Simulation summary

Compound & Symmetry & System & Functional & Remark & ΔE$_f$ [eV atom⁻¹] & experiment \\
\hline
Au$_3$Co$_3$Fe$_2$ & P$\bar{4}$m2, tetragonal & - & revTPSS & doubtful: it includes the strain energy of another functional's geometry & 0.15 & - \\
Pb2YBiO6 & P4/mmm & - & DFT (PBE) & - & -1.49 & - \\
AlBNAs & P$\bar{6}$m2, hexagonal & - & DFT-LDA & - & -0.26 & - \\
SnPbCs$_2$I$_6$ & P4/m, tetragonal & - & PBE+D3(BJ) & doubtful: it includes the strain energy of another functional's geometry & -1.27 & - \\
BaAl2SnO6 & R32 & - & r2SCAN meta-GGA & doubtful: it includes the strain energy of another functional's geometry & -2.57 & - \\
InAg$_2$ & P6$_3$/mmc, hexagonal & - & DFT (PBEsol) & doubtful: it includes the strain energy of another functional's geometry & -0.01 & - \\
Al$_4$Cu$_3$LiO$_8$ & C2, monoclinic & - & DFT (PBE) & doubtful: it includes the strain energy of another functional's geometry & -2.04 & - \\
AlHf2VO8 & I-4 & - & RPBE & doubtful: it includes the strain energy of another functional's geometry & -2.84 & - \\
Nb2CTi & R-3m & - & DFT (PBE) & - & -0.34 & - \\
Sc6Cr2CN & Fm-3m & - & r2SCAN meta-GGA & - & -0.55 & - \\
Sr3Zr2S4Te3 & I4mm & - & DFT (PBE) & - & -1.42 & - \\
B$_6$Sb$_5$N & P31m, trigonal & - & DFT (PBE) & - & 0.41 & - \\
Mn$_2$BaAs$_2$ & I4/mmm, tetragonal & FM state & DFT (PBEsol) & - & -0.56 & - \\
Ga$_3$InSe$_4$ & P3m1, trigonal & - & PET-OMat-S+D3(BJ) (machine-learned potential) & - & -0.52 & - \\
In$_4$N$_3$P & P3m1, trigonal & - & PET-OMat-S (machine-learned potential) & - & 0.08 & - \\
InB3N4 & Pmm2 & - & PET-OMat-S (machine-learned potential) & doubtful: it includes the strain energy of another functional's geometry & -0.12 & - \\
Hf$_2$Se$_3$Te & P$\bar{3}$m1, trigonal & - & DFT (PBE) & doubtful: it includes the strain energy of another functional's geometry & -1.25 & - \\
CsNbO3 & Pm-3m & - & r2SCAN meta-GGA & - & -2.52 & - \\
T1-Mo$_5$Si$_3$ & - & - & DFT-LDA & doubtful: it includes the strain energy of another functional's geometry & -0.29 & formation enthalpy -280.3 kJ/mol \\
AlGd$_3$B & Pm$\bar{3}$m, cubic & - & DFT (PBE) & - & -0.12 & - \\
In$_2$AsSb & R3m, rhombohedral & - & DFT (PBEsol) & - & -0.11 & - \\
NbCrS$_4$ & Cmmm, orthorhombic & - & r2SCAN meta-GGA & doubtful: it includes the strain energy of another functional's geometry & -0.86 & - \\
Al$_4$Pt & Ccce, orthorhombic & - & PET-OMat-S (machine-learned potential) & - & -0.39 & - \\
HfZrO4 & I41md & - & DFT (PBE) & - & -3.41 & - \\